{"compound": "K2BaWO5", "space_group": "P4/n", "method": "GGA-PBE", "volume [Å³/atom]": 18}